formula  space group  functional  remark  result
K2S3(110) [Cmc21]/Rb2S3(110) [Cmc21] interface  -  r2SCAN+rVV10 with HSE06 band edges  -  barrier height for holes going from the film to the substrate -0.108 eV; barrier height for electrons going from the substrate to the film -0.136 eV
ordered W0.25Mo0.75Se2  P-6m2  r2SCAN+D4  -  mean atomic volume 21.1 Å³/atom
MgNb2O6(010) [Pbcn]/SiO2(01-11) [P3221] interface  -  r2SCAN+rVV10 with HSE06 band edges  -  barrier height for holes going from the film to the substrate 0.331 eV; barrier height for electrons going from the substrate to the film -2.35 eV
P-6m2 NbN(10-10) on Fm-3m CaO(100), fit 2  -  r2SCAN+rVV10  -  shortest interatomic distance across the interface 2.67 Å; interface dipole (ID) 1.12 eV
Pt(111)–BaWO4(001) interface  -  r2SCAN+rVV10 with HSE06 band edges  -  n-type Schottky barrier height 2.76 eV
TiNb3O6(10-11) [R-3]/Ba2TiO4(10-1) [P21/c] interface  -  r2SCAN+rVV10 with HSE06 band edges  -  barrier height for holes going from the film to the substrate 2.45 eV; barrier height for electrons going from the substrate to the film -1.96 eV
SrCaSn(001) [Pnma]/InOF(100) [Fddd]  -  r2SCAN+rVV10  -  work of separation (WoS) 2.33 J m⁻²; shortest interatomic distance across the interface 2.17 Å; interface dipole (ID) -2.96 eV
F-43m GaP(110) on R-3m B6As(10-11)  -  r2SCAN+rVV10  -  shortest interatomic distance across the interface 1.94 Å; interface dipole (ID) -0.881 eV
ZrO2(110) [P21/c] contacted by Nd(0001) [P63/mmc]  -  r2SCAN+rVV10 with HSE06 band edges  this method failed a lab check: a barrier's change between two metals on one substrate; 4f levels left out  n-type Schottky barrier height 0.620 eV; p-type Schottky barrier height 4.58 eV
ZrMo2(100) [Fd-3m]/Ni3Sn4(100) [C2/m]  -  r2SCAN+rVV10  -  work of separation (WoS) 3.99 J m⁻²; shortest interatomic distance across the interface 2.41 Å; contact potential difference (CPD) -0.602 eV
Pnnm CaBr2(100) on F-43m BAs(100)  -  r2SCAN+rVV10 with HSE06 band edges  -  barrier height for holes going from the film to the substrate -2.92 eV; barrier height for electrons going from the substrate to the film 1.21 eV
R-3m SrCN2(11-20) on I41/a CaWO4(112)  -  r2SCAN+rVV10  -  work of separation (WoS) 0.975 J m⁻²; shortest interatomic distance across the interface 2.34 Å; interface dipole (ID) -1.17 eV